{"compound": "Co2Ag2AlAs", "space_group": "P3m1, No. 156", "system": "+4.5% strain along [0001], no Poisson relaxation", "method": "optB86b-vdW", "DOS within ~0.2 eV of E_F [states/eV per atom]": 0.697, "strain energy [meV/atom]": 8.686, "σ (uniaxial, tension positive) [GPa]": 3.986}
{"compound": "CoAl", "space_group": "R-3m, No. 166", "system": "under biaxial strain of -1% in the (0001) plane", "method": "LDA (VWN)", "net spin moment [Bohr magnetons per atom]": 0.00}
{"compound": "SnBeS2", "space_group": "P-6m2, No. 187", "method": "r2SCAN+rVV10+SOC", "electron effective mass m* [m_0]": 1.00}
{"compound": "ZnGeN2", "space_group": "Ima2", "method": "DFT-LDA", "remark": "doubtful: it includes the strain energy of another functional's geometry", "formation energy per atom [eV per atom]": -0.09}
{"compound": "Au", "space_group": "Im-3m", "method": "TPSS", "DOS within ~0.2 eV of E_F [states/eV per atom]": 0.284, "average v_F [10⁵ m/s]": 14.00, "energy relative to the face-centred cubic (fcc) structure [meV/atom]": 24.66}
{"compound": "Bi3AsO7", "space_group": "P-1", "system": "+1% biaxial strain in the (001) plane", "method": "GGA-PBE", "electron effective mass m* [m_0]": 0.90}
{"compound": "rocksalt YN", "space_group": "Fm-3m, No. 225", "system": "under uniaxial strain of -0.8% in the [110] direction", "method": "PET-OMat-S+D3(BJ) (machine-learned potential)", "remark": "without LO-TO splitting", "highest optical phonon frequency at Γ [cm^-1]": 203}
{"compound": "LiBiTi2O6", "space_group": "R3", "system": "-1.5% biaxial strain in the (0001) plane", "method": "GGA-PBE", "electron effective mass m* [m_0]": 1.82}